Li8ThSe6 (R-3) by DFT-r2SCAN => electron density of states mass 4.3 m_e, effective density of conduction states at 300 K 2.2e+20 per cm³, distance to the next conduction band 0.04 eV, hole mass 2.2 m_e, hole density of states mass 5.6 m_e, effective density of valence states at 300 K 3.3e+20 per cm³
C20H17N3O3 (P1) by r2SCAN+rVV10 => electrons per atom (filled shells, C 2p) 2.8, band centre from the valence band top (filled shells, C 2p) -4.67 eV, electrons per atom (filled shells, H 1s) 0.7, band centre from the valence band top (filled shells, H 1s) -5.68 eV, electrons per atom (filled shells, O 2p) 4.5, band centre from the valence band top (filled shells, O 2p) -2.85 eV
intermetallic HfZrTiAg (P4mm) by DFT-r2SCAN => nearest neighbours (Hf–Ti) 2.95 Å, nearest neighbours (Hf–Ag) 3.00 Å, nearest neighbours (Zr–Ti) 3.03 Å
Hf2TiS4 (C2/m) by DFT-r2SCAN => nearest neighbours (Ti–S) 2.49 Å, nearest neighbours (Hf–S) 2.53 Å